DFT results

## Ir2NiCu2Al3 (space group Cmm2), neutral H interstitial, 32-atom cell
MS-B86bl results
density of states within about 0.4 eV of the Fermi level: 0.478 states/eV per atom

## HfZrGe2 (space group R-3m), neutral Ge vacancy, 52-atom cell
SCAN+rVV10 results
density of states within about 0.4 eV of the Fermi level: 0.270 states/eV per atom

## Ba3Mg6CuAg2In3 (space group Fmm2)
DFT-LDA results
density of states within about 0.4 eV of the Fermi level: 0.646 states/eV per atom

## SrYCr2O8 (space group I-4m2)
DFT-LDA results
density of states within about 0.4 eV of the Fermi level: 0.504 states/eV per atom
spin polarisation near the Fermi level: 37.71 %
largest spin moment on one atom: 0.313 μB